DFT results

Crystal, Case, Functional, Result
isolated Cl⁰–Mo⁰ atom pair, best candidate found for the electronic ground state, scalar-relativistic r²SCAN, E(next) − E(lowest) for the electron configurations found at R = 0.25 Å 0.37 eV; E(next) − E(lowest) for the electron configurations found at R = 0.3 Å 0.69 eV; E(next) − E(lowest) for the electron configurations found at R = 0.35 Å 0.97 eV; E(next) − E(lowest) for the electron configurations found at R = 0.4 Å 0.07 eV; E(next) − E(lowest) for the electron configurations found at R = 0.45 Å 0.09 eV; E(next) − E(lowest) for the electron configurations found at R = 0.5 Å 0.55 eV
isolated Sc⁰–Rb⁰ atom pair, best candidate found for the electronic ground state, scalar-relativistic r²SCAN, E(next) − E(lowest) for the electron configurations found at R = 0.25 Å 0.05 eV; E(next) − E(lowest) for the electron configurations found at R = 0.3 Å 0.06 eV; E(next) − E(lowest) for the electron configurations found at R = 0.35 Å 0.34 eV; E(next) − E(lowest) for the electron configurations found at R = 0.6 Å 0.66 eV; E(next) − E(lowest) for the electron configurations found at R = 0.7 Å 0.09 eV; E(next) − E(lowest) for the electron configurations found at R = 0.8 Å 0.55 eV
isolated Ca⁰–As⁰ atom pair, best candidate found for the electronic ground state, scalar-relativistic r²SCAN, E(next) − E(lowest) for the electron configurations found at R = 0.8 Å 0.27 eV; E(next) − E(lowest) for the electron configurations found at R = 1.1 Å 0.06 eV; E(next) − E(lowest) for the electron configurations found at R = 1.2 Å 0.62 eV; E(next) − E(lowest) for the electron configurations found at R = 2 Å 0.76 eV; E(next) − E(lowest) for the electron configurations found at R = 2.2 Å 0.05 eV; E(next) − E(lowest) for the electron configurations found at R = 2.4 Å 0.44 eV
an isolated pair of neutral Fe and Bi atoms, lowest electronic state found, scalar-relativistic r²SCAN, E(next) − E(lowest) for the electron configurations found at R = 1.2 Å 0.27 eV; E(next) − E(lowest) for the electron configurations found at R = 1.3 Å 0.09 eV; E(next) − E(lowest) for the electron configurations found at R = 1.4 Å 0.07 eV; E(next) − E(lowest) for the electron configurations found at R = 1.5 Å 0.04 eV; E(next) − E(lowest) for the electron configurations found at R = 1.6 Å 0.38 eV; E(next) − E(lowest) for the electron configurations found at R = 1.8 Å 0.08 eV
isolated Na⁰–Zn⁰ atom pair, best candidate found for the electronic ground state, scalar-relativistic r²SCAN, E(next) − E(lowest) for the electron configurations found at R = 0.15 Å 0.80 eV; E(next) − E(lowest) for the electron configurations found at R = 0.5 Å 0.49 eV; E(next) − E(lowest) for the electron configurations found at R = 0.7 Å 0.65 eV; E(next) − E(lowest) for the electron configurations found at R = 0.8 Å 0.31 eV; E(next) − E(lowest) for the electron configurations found at R = 0.9 Å 0.69 eV; E(next) − E(lowest) for the electron configurations found at R = 1 Å 0.50 eV
isolated Nb⁰–La⁰ atom pair, best candidate found for the electronic ground state, scalar-relativistic r²SCAN, E(next) − E(lowest) for the electron configurations found at R = 1.4 Å 0.08 eV; E(next) − E(lowest) for the electron configurations found at R = 1.5 Å 0.51 eV; E(next) − E(lowest) for the electron configurations found at R = 1.6 Å 0.57 eV; E(next) − E(lowest) for the electron configurations found at R = 1.8 Å 0.53 eV; E(next) − E(lowest) for the electron configurations found at R = 2 Å 0.44 eV; E(next) − E(lowest) for the electron configurations found at R = 2.2 Å 0.03 eV
isolated Be⁰–Ne⁰ atom pair, best candidate found for the electronic ground state, scalar-relativistic r²SCAN, E(next) − E(lowest) for the electron configurations found at R = 0.05 Å 0.62 eV; E(next) − E(lowest) for the electron configurations found at R = 0.07 Å 0.06 eV; E(next) − E(lowest) for the electron configurations found at R = 0.1 Å 0.56 eV; E(next) − E(lowest) for the electron configurations found at R = 0.125 Å 0.48 eV; E(next) − E(lowest) for the electron configurations found at R = 0.15 Å 0.29 eV; E(next) − E(lowest) for the electron configurations found at R = 0.2 Å 0.05 eV
an isolated pair of neutral Cd and Ta atoms, lowest electronic state found, scalar-relativistic r²SCAN, E(next) − E(lowest) for the electron configurations found at R = 0.4 Å 0.17 eV; E(next) − E(lowest) for the electron configurations found at R = 0.45 Å 0.64 eV; E(next) − E(lowest) for the electron configurations found at R = 0.5 Å 0.59 eV; E(next) − E(lowest) for the electron configurations found at R = 0.6 Å 0.30 eV; E(next) − E(lowest) for the electron configurations found at R = 0.7 Å 0.53 eV; E(next) − E(lowest) for the electron configurations found at R = 0.8 Å 0.22 eV
an isolated pair of neutral Cs and Pb atoms, lowest electronic state found, scalar-relativistic r²SCAN, E(next) − E(lowest) for the electron configurations found at R = 2.4 Å 0.41 eV; E(next) − E(lowest) for the electron configurations found at R = 2.6 Å 0.13 eV; E(next) − E(lowest) for the electron configurations found at R = 2.8 Å 0.58 eV; E(next) − E(lowest) for the electron configurations found at R = 3 Å 0.92 eV
isolated Ge⁰–Lu⁰ atom pair, best candidate found for the electronic ground state, scalar-relativistic r²SCAN, E(next) − E(lowest) for the electron configurations found at R = 0.6 Å 0.03 eV; E(next) − E(lowest) for the electron configurations found at R = 0.7 Å 0.26 eV; E(next) − E(lowest) for the electron configurations found at R = 0.8 Å 0.11 eV; E(next) − E(lowest) for the electron configurations found at R = 1 Å 0.41 eV; E(next) − E(lowest) for the electron configurations found at R = 1.1 Å 0.22 eV; E(next) − E(lowest) for the electron configurations found at R = 1.2 Å 0.70 eV
an isolated pair of neutral Li and Ar atoms, lowest electronic state found, scalar-relativistic r²SCAN, E(next) − E(lowest) for the electron configurations found at R = 0.4 Å 0.56 eV; E(next) − E(lowest) for the electron configurations found at R = 0.45 Å 0.52 eV; E(next) − E(lowest) for the electron configurations found at R = 0.5 Å 0.59 eV
isolated Ti⁰–Tl⁰ atom pair, best candidate found for the electronic ground state, scalar-relativistic r²SCAN, E(next) − E(lowest) for the electron configurations found at R = 0.3 Å 0.62 eV; E(next) − E(lowest) for the electron configurations found at R = 0.35 Å 0.85 eV; E(next) − E(lowest) for the electron configurations found at R = 0.4 Å 0.11 eV; E(next) − E(lowest) for the electron configurations found at R = 0.45 Å 0.27 eV; E(next) − E(lowest) for the electron configurations found at R = 0.5 Å 0.16 eV; E(next) − E(lowest) for the electron configurations found at R = 0.6 Å 0.56 eV
isolated Br⁰–Cs⁰ atom pair, best candidate found for the electronic ground state, scalar-relativistic r²SCAN, E(next) − E(lowest) for the electron configurations found at R = 1.1 Å 0.54 eV; E(next) − E(lowest) for the electron configurations found at R = 1.2 Å 0.02 eV; E(next) − E(lowest) for the electron configurations found at R = 1.3 Å 0.62 eV; E(next) − E(lowest) for the electron configurations found at R = 1.4 Å 0.22 eV; E(next) − E(lowest) for the electron configurations found at R = 1.5 Å 0.35 eV; E(next) − E(lowest) for the electron configurations found at R = 1.6 Å 0.41 eV
isolated I⁰–W⁰ atom pair, best candidate found for the electronic ground state, scalar-relativistic r²SCAN, E(next) − E(lowest) for the electron configurations found at R = 2 Å 0.48 eV; E(next) − E(lowest) for the electron configurations found at R = 2.2 Å 0.85 eV
an isolated pair of neutral Sr and Re atoms, lowest electronic state found, scalar-relativistic r²SCAN, E(next) − E(lowest) for the electron configurations found at R = 0.35 Å 0.51 eV; E(next) − E(lowest) for the electron configurations found at R = 0.4 Å 0.12 eV; E(next) − E(lowest) for the electron configurations found at R = 1 Å 0.92 eV; E(next) − E(lowest) for the electron configurations found at R = 1.3 Å 0.20 eV; E(next) − E(lowest) for the electron configurations found at R = 1.4 Å 0.47 eV; E(next) − E(lowest) for the electron configurations found at R = 1.5 Å 0.95 eV
isolated F⁰–La⁰ atom pair, best candidate found for the electronic ground state, scalar-relativistic r²SCAN, E(next) − E(lowest) for the electron configurations found at R = 0.9 Å 0.05 eV; E(next) − E(lowest) for the electron configurations found at R = 1.1 Å 0.01 eV; E(next) − E(lowest) for the electron configurations found at R = 1.2 Å 0.01 eV; E(next) − E(lowest) for the electron configurations found at R = 1.3 Å 0.04 eV; E(next) − E(lowest) for the electron configurations found at R = 1.4 Å 0.08 eV; E(next) − E(lowest) for the electron configurations found at R = 1.5 Å 0.10 eV
isolated Li⁰–Hg⁰ atom pair, best candidate found for the electronic ground state, scalar-relativistic r²SCAN, E(next) − E(lowest) for the electron configurations found at R = 0.125 Å 0.97 eV; E(next) − E(lowest) for the electron configurations found at R = 0.15 Å 0.81 eV; E(next) − E(lowest) for the electron configurations found at R = 0.2 Å 0.70 eV; E(next) − E(lowest) for the electron configurations found at R = 0.25 Å 0.60 eV; E(next) − E(lowest) for the electron configurations found at R = 0.3 Å 0.31 eV; E(next) − E(lowest) for the electron configurations found at R = 0.35 Å 0.07 eV
isolated Rh⁰–Lu⁰ atom pair, best candidate found for the electronic ground state, scalar-relativistic r²SCAN, E(next) − E(lowest) for the electron configurations found at R = 1.5 Å 0.75 eV; E(next) − E(lowest) for the electron configurations found at R = 1.6 Å 0.94 eV
isolated P⁰–Ir⁰ atom pair, best candidate found for the electronic ground state, scalar-relativistic r²SCAN, E(next) − E(lowest) for the electron configurations found at R = 1.1 Å 0.65 eV; E(next) − E(lowest) for the electron configurations found at R = 1.2 Å 0.55 eV; E(next) − E(lowest) for the electron configurations found at R = 1.8 Å 0.81 eV; E(next) − E(lowest) for the electron configurations found at R = 2 Å 0.26 eV
isolated Zn⁰–Cs⁰ atom pair, best candidate found for the electronic ground state, scalar-relativistic r²SCAN, E(next) − E(lowest) for the electron configurations found at R = 2 Å 0.74 eV; E(next) − E(lowest) for the electron configurations found at R = 2.2 Å 0.59 eV; E(next) − E(lowest) for the electron configurations found at R = 2.4 Å 0.44 eV; E(next) − E(lowest) for the electron configurations found at R = 2.6 Å 0.28 eV; E(next) − E(lowest) for the electron configurations found at R = 2.8 Å 0.10 eV; E(next) − E(lowest) for the electron configurations found at R = 3 Å 0.07 eV
isolated Ne⁰–Sb⁰ atom pair, best candidate found for the electronic ground state, scalar-relativistic r²SCAN, E(next) − E(lowest) for the electron configurations found at R = 0.2 Å 0.19 eV; E(next) − E(lowest) for the electron configurations found at R = 0.25 Å 0.20 eV; E(next) − E(lowest) for the electron configurations found at R = 1.6 Å 0.89 eV; E(next) − E(lowest) for the electron configurations found at R = 1.8 Å 0.42 eV; E(next) − E(lowest) for the electron configurations found at R = 2 Å 0.15 eV; E(next) − E(lowest) for the electron configurations found at R = 2.2 Å 0.65 eV
an isolated pair of neutral Mn and Au atoms, lowest electronic state found, scalar-relativistic r²SCAN, E(next) − E(lowest) for the electron configurations found at R = 1.2 Å 0.19 eV; E(next) − E(lowest) for the electron configurations found at R = 1.3 Å 0.31 eV; E(next) − E(lowest) for the electron configurations found at R = 1.4 Å 0.66 eV; E(next) − E(lowest) for the electron configurations found at R = 1.5 Å 0.25 eV; E(next) − E(lowest) for the electron configurations found at R = 1.6 Å 0.42 eV
isolated I⁰–Re⁰ atom pair, best candidate found for the electronic ground state, scalar-relativistic r²SCAN, E(next) − E(lowest) for the electron configurations found at R = 0.5 Å 0.97 eV; E(next) − E(lowest) for the electron configurations found at R = 0.6 Å 0.79 eV; E(next) − E(lowest) for the electron configurations found at R = 0.7 Å 0.85 eV; E(next) − E(lowest) for the electron configurations found at R = 0.8 Å 0.94 eV; E(next) − E(lowest) for the electron configurations found at R = 0.9 Å 0.97 eV; E(next) − E(lowest) for the electron configurations found at R = 1 Å 0.92 eV
isolated Rh⁰–Hf⁰ atom pair, best candidate found for the electronic ground state, scalar-relativistic r²SCAN, E(next) − E(lowest) for the electron configurations found at R = 0.9 Å 0.05 eV; E(next) − E(lowest) for the electron configurations found at R = 1 Å 0.30 eV; E(next) − E(lowest) for the electron configurations found at R = 1.1 Å 0.33 eV; E(next) − E(lowest) for the electron configurations found at R = 1.2 Å 0.15 eV; E(next) − E(lowest) for the electron configurations found at R = 1.3 Å 0.07 eV; E(next) − E(lowest) for the electron configurations found at R = 1.4 Å 0.31 eV